According to SevenNet-0 (machine-learned potential), Cd4S2SeTe [Cm] (+3% uniaxial strain along [010], other dimensions held) has an energy relative to the unstrained structure of 4.598 meV atom⁻¹ and a uniaxial stress σ (positive in tension) of 1.630 GPa.
At the PBEsol level, PbSn4Te5 [I4/mmm] (ε_[100] = +3%, uniaxial) shows an energy relative to the unstrained structure of 4.608 meV atom⁻¹ and a uniaxial stress σ (positive in tension) of 1.573 GPa.
According to MACE-MPA-0 (machine-learned potential), Zn3P2O8 [C2/c] (ε_[001] = +1.2%, uniaxial) has an energy relative to the unstrained structure of 0.211 meV atom⁻¹ and a uniaxial stress σ (positive in tension) of 0.420 GPa.
According to MACE-MPA-0 (machine-learned potential), TiO2(B) [C2/m] (+0.75% biaxial strain in the (100) plane) has an energy relative to the unstrained structure of 1.032 meV atom⁻¹ and an average in-plane stress (σxx + σyy)/2 (tensile > 0) of 1.772 GPa.
At the CHGNet 0.3.0 (machine-learned potential) level, KNaNiF4 [Fmm2] (-0.5% (001) biaxial strain) shows an energy relative to the unstrained structure of 0.202 meV atom⁻¹ and an average in-plane stress (σxx + σyy)/2 (tensile > 0) of -0.463 GPa.
At the SevenNet-0 (machine-learned potential) level, beta-Mn2V2O7 [C2/m] (+3% [100] uniaxial strain, lateral dimensions fixed) shows an energy relative to the unstrained structure of 3.441 meV atom⁻¹ and a uniaxial stress σ (positive in tension) of 2.642 GPa.
According to SevenNet-l3i5+D3(BJ) (machine-learned potential), La4ZnAs4O [P-43m] ((001) biaxial strain, ε∥ = +3%, ε⊥ = 0) has an energy relative to the unstrained structure of 21.75 meV atom⁻¹ and an average in-plane stress (σxx + σyy)/2 (tensile > 0) of 4.300 GPa.
At the SevenNet-0 (machine-learned potential) level, CeSb [Fm-3m] (+2% biaxial strain in the (001) plane, other dimensions held) shows an energy relative to the unstrained structure of 11.70 meV atom⁻¹ and an average in-plane stress (σxx + σyy)/2 (tensile > 0) of 2.708 GPa.
At the PET-OMAD-S (machine-learned potential) level, ordered Mg0.75Zn0.25O [P3m1] ((11-20) biaxial strain, ε∥ = +3%, ε⊥ = 0) shows an energy relative to the unstrained structure of 16.88 meV atom⁻¹ and an average in-plane stress (σxx + σyy)/2 (tensile > 0) of 7.211 GPa.
At the PET-OMAD-S (machine-learned potential) level, MgCdHg3ZnTe6 [P1] (+3.6% uniaxial strain along [010], other dimensions held) shows an energy relative to the unstrained structure of 7.680 meV atom⁻¹ and a uniaxial stress σ (positive in tension) of 2.002 GPa.
At the PET-OMAD-S (machine-learned potential) level, rhombohedral KNbO3 (ε_[11-20] = -2.4%, uniaxial) shows an energy relative to the unstrained structure of 3.619 meV atom⁻¹ and a uniaxial stress σ (positive in tension) of -3.883 GPa.
According to LDA, Bi2Te [P-3m1] ((0001) biaxial strain, ε∥ = +1.5%, ε⊥ = 0) has an energy relative to the unstrained structure of 4.475 meV atom⁻¹ and an average in-plane stress (σxx + σyy)/2 (tensile > 0) of 1.356 GPa.
At the PET-MAD-S 1.6 (machine-learned potential) level, W2MoSi6 [C2/m] (+0.75% (001) biaxial strain) shows an energy relative to the unstrained structure of 2.261 meV atom⁻¹ and an average in-plane stress (σxx + σyy)/2 (tensile > 0) of 3.481 GPa.
According to GFN1-xTB (tight binding), SnGeSi3 [R3m] (+1% biaxial strain in the (0001) plane) has an energy relative to the unstrained structure of 1.546 meV atom⁻¹ and an average in-plane stress (σxx + σyy)/2 (tensile > 0) of 1.155 GPa.
According to PET-OMat-S (machine-learned potential), KLaMg2O4 [P4/mmm] (-1.5% (001) biaxial strain) has an energy relative to the unstrained structure of 6.512 meV atom⁻¹ and an average in-plane stress (σxx + σyy)/2 (tensile > 0) of -4.807 GPa.
According to MACE-MPA-0+D3(BJ) (machine-learned potential), YSc6N7 [C2/m] (+2% (010) biaxial strain) has an energy relative to the unstrained structure of 12.89 meV atom⁻¹ and an average in-plane stress (σxx + σyy)/2 (tensile > 0) of 8.578 GPa.
According to PET-OMat-S (machine-learned potential), ordered Ta0.5Nb0.5P [P-6m2] (+1.5% (0001) biaxial strain) has an energy relative to the unstrained structure of 7.378 meV atom⁻¹ and an average in-plane stress (σxx + σyy)/2 (tensile > 0) of 4.806 GPa.
At the PET-MAD-S 1.6 (machine-learned potential) level, t-HfO2 (-2.4% (100) biaxial strain) shows an energy relative to the unstrained structure of 13.08 meV atom⁻¹ and an average in-plane stress (σxx + σyy)/2 (tensile > 0) of -8.332 GPa.
According to PBE, ordered Sn0.375Ge0.625 [P3m1] (ε_[1-100] = +1%, uniaxial) has an energy relative to the unstrained structure of 0.576 meV atom⁻¹ and a uniaxial stress σ (positive in tension) of 0.787 GPa.
At the r²SCAN+D3(BJ) level, BiSb3Se3Te3 [R3m] ((001) biaxial strain, ε∥ = -2.25%, ε⊥ = 0) shows an energy relative to the unstrained structure of 10.74 meV atom⁻¹ and an average in-plane stress (σxx + σyy)/2 (tensile > 0) of -2.627 GPa.
At the SevenNet-l3i5 (machine-learned potential) level, GaAl5N6 [P31m] ((11-20) biaxial strain, ε∥ = +2%, ε⊥ = 0) shows an energy relative to the unstrained structure of 11.85 meV atom⁻¹ and an average in-plane stress (σxx + σyy)/2 (tensile > 0) of 8.465 GPa.
At the GFN1-xTB (tight binding) level, Ti [Fm-3m] (+1.6% uniaxial strain along [110], other dimensions held) shows an energy relative to the unstrained structure of 4.073 meV atom⁻¹ and a uniaxial stress σ (positive in tension) of 3.638 GPa.
According to PET-OMAD-S+D3(BJ) (machine-learned potential), Sr2TiHfO6 [Amm2] (+1% biaxial strain in the (001) plane) has an energy relative to the unstrained structure of 2.481 meV atom⁻¹ and an average in-plane stress (σxx + σyy)/2 (tensile > 0) of 3.111 GPa.
At the PBEsol level, ordered PbZr0.5Ti0.5O3 [I4/m] (+1% (110) biaxial strain) shows an energy relative to the unstrained structure of 2.513 meV atom⁻¹ and an average in-plane stress (σxx + σyy)/2 (tensile > 0) of 3.333 GPa.